First-principles data

crystal & space group & system & functional & remark & result & measured \\
\hline
Cu₂LuLaO₄ & No. 164 & - & GAM & - & calculated band gap 2.4 eV & - \\
Li₃SeH & No. 221 & ε_biax = +0.5% in the (111) plane & DD-RSH-CAM & - & calculated band gap 5.0 eV & - \\
cubic ZrO2 & Fm-3m & - & GGA-PBEsol & - & calculated band gap 3.3 eV & band gap = 5.8 eV (cubic fluorite, indirect) \\
InTa3Bi5 & P6/mmm & -2% biaxial strain in the (10-10) plane & CHGNet 0.3.0 (machine-learned potential) & - & volume 28 Å³ per atom & - \\
HfPbS₃ & No. 161 & ε_biax = -1.6% in the (0001) plane & HSE & - & mean electron effective mass 0.40 electron masses & - \\
HgCd₄Se₂Te₃ & No. 160 & uniaxially strained by +3.6% along [112̄0] & Stillinger-Weber (force field) & - & energy relative to the unstrained cell 7.184 meV/atom; uniaxial stress, positive in tension 2.032 GPa & - \\
Sc₈AsP₃Sb₄ & No. 139 & - & HSE & - & density of states within about 0.4 eV of the Fermi level 0.100 states/eV per atom & - \\
Fe7Co5PtNi & P4mm & at 20 GPa & GGA-PBEsol & - & volume 10 Å³ per atom & - \\
CuTaVO6 & P-1 & P-1 order with 67% unlike pairs & LDA+U & not the ground state; doubtful: it includes the strain energy of another functional's geometry & energy relative to the P1 order -6.409 meV/atom & - \\
ScICl & No. 2 & - & r2SCAN+D3(BJ) & doubtful: a label or description may not fit the structure that was computed & density of states within about 0.4 eV of the Fermi level 0.736 states/eV per atom & - \\
ZnSiN₂ (zinc silicon nitride) & No. 160 & at the lattice parameters of ZnGeN₂ & GGA-PBEsol & - & mean distance to the nearest neighbour 1.821 Å; mean distance from the Si site to its 4 nearest neighbours 1.878 Å & - \\
VCu₂NaS₄ & No. 111 & uniaxially strained by -1.2% along [110] & HSE & - & mean transverse strain 0.350 % & - \\